First-principles data

[HSE06 + spin-orbit coupling] gallium titanium oxide (Ga2TiO5) (P21), electrons in the conduction band: Seebeck coefficient (1e+18 cm⁻³ doping, 600 K) = -687 μV/K, Seebeck coefficient (1e+19 cm⁻³ doping, 600 K) = -489 μV/K, Seebeck coefficient (1e+20 cm⁻³ doping, 600 K) = -293 μV/K, Seebeck coefficient (1e+21 cm⁻³ doping, 600 K) = -113 μV/K
[r2SCAN + spin-orbit coupling] ordered HfSe1.5S1.5 (Pm), electrons in the conduction band (remark: The undoped crystal's own electrons and holes change the coefficient by 10 μV/K or more up to 10¹⁹ per cm³ at 900 K, and the second set's often at heavier doping and lower temperature too. Those values hang on the gap, and on giving electrons and holes the same relaxation time. r2SCAN usually makes a gap too narrow. HSE06 gives these bands a gap of 1.21 eV): Seebeck coefficient (1e+18 cm⁻³ doping, 600 K) = -663 μV/K, Seebeck coefficient (1e+19 cm⁻³ doping, 600 K) = -475 μV/K, Seebeck coefficient (1e+20 cm⁻³ doping, 600 K) = -280 μV/K, Seebeck coefficient (1e+21 cm⁻³ doping, 600 K) = -99 μV/K
[r2SCAN + spin-orbit coupling] Sc2Ir5SiB2 (P4/mbm), hole carriers (remark: The undoped crystal's own electrons and holes change the coefficient by 10 μV/K or more up to 10²¹ per cm³ at 300 K, up to 10²¹ at 600 K and up to 10²¹ at 900 K, and the second set's often at heavier doping and lower temperature too. Those values, of which some even have their sign reversed, hang on the overlap, and on giving electrons and holes the same relaxation time. r2SCAN can close a real gap. HSE06 gives these bands no gap): Seebeck coefficient (1e+18 cm⁻³ doping, 600 K) = -38 μV/K, Seebeck coefficient (1e+19 cm⁻³ doping, 600 K) = -38 μV/K, Seebeck coefficient (1e+20 cm⁻³ doping, 600 K) = -39 μV/K, Seebeck coefficient (1e+21 cm⁻³ doping, 600 K) = -49 μV/K
[r2SCAN + spin-orbit coupling] niobium iridium silicide (NbIrSi) (Pnma), hole carriers (remark: The undoped crystal's own electrons and holes change the coefficient by 10 μV/K or more up to 10²¹ per cm³ at 300 K, up to 10²¹ at 600 K and up to 10²¹ at 900 K, and the second set's often at heavier doping and lower temperature too. Those values, of which some even have their sign reversed, hang on the overlap, and on giving electrons and holes the same relaxation time. HSE06 gives these bands no gap): Seebeck coefficient (1e+18 cm⁻³ doping, 600 K) = -2 μV/K, Seebeck coefficient (1e+19 cm⁻³ doping, 600 K) = -2 μV/K, Seebeck coefficient (1e+20 cm⁻³ doping, 600 K) = -2 μV/K, Seebeck coefficient (1e+21 cm⁻³ doping, 600 K) = 1 μV/K
[HSE06 + spin-orbit coupling] Ba(BrO3)2 (C2/c), electrons in the conduction band: Seebeck coefficient (1e+18 cm⁻³ doping, 600 K) = -716 μV/K, Seebeck coefficient (1e+19 cm⁻³ doping, 600 K) = -518 μV/K, Seebeck coefficient (1e+20 cm⁻³ doping, 600 K) = -319 μV/K, Seebeck coefficient (1e+21 cm⁻³ doping, 600 K) = -124 μV/K
[HSE06 + spin-orbit coupling] enargite-type Cu3PS4, hole carriers: Seebeck coefficient (1e+18 cm⁻³ doping, 600 K) = 656 μV/K, Seebeck coefficient (1e+19 cm⁻³ doping, 600 K) = 459 μV/K, Seebeck coefficient (1e+20 cm⁻³ doping, 600 K) = 271 μV/K, Seebeck coefficient (1e+21 cm⁻³ doping, 600 K) = 125 μV/K
[r2SCAN + spin-orbit coupling] AgAlGeTe4 (I-4), hole carriers (remark: The undoped crystal's own electrons and holes change the coefficient by 10 μV/K or more up to 10¹⁸ per cm³ at 600 K and up to 10¹⁹ at 900 K, and the second set's often at heavier doping and lower temperature too. Those values hang on the gap, and on giving electrons and holes the same relaxation time. r2SCAN usually makes a gap too narrow. HSE06 gives these bands a gap of 0.88 eV): Seebeck coefficient (1e+18 cm⁻³ doping, 600 K) = 462 μV/K, Seebeck coefficient (1e+19 cm⁻³ doping, 600 K) = 325 μV/K, Seebeck coefficient (1e+20 cm⁻³ doping, 600 K) = 185 μV/K, Seebeck coefficient (1e+21 cm⁻³ doping, 600 K) = 93 μV/K
[r2SCAN + spin-orbit coupling] yttrium selenide (Y2Se3) (Fddd), hole carriers: Seebeck coefficient (1e+18 cm⁻³ doping, 600 K) = 589 μV/K, Seebeck coefficient (1e+19 cm⁻³ doping, 600 K) = 391 μV/K, Seebeck coefficient (1e+20 cm⁻³ doping, 600 K) = 202 μV/K, Seebeck coefficient (1e+21 cm⁻³ doping, 600 K) = 61 μV/K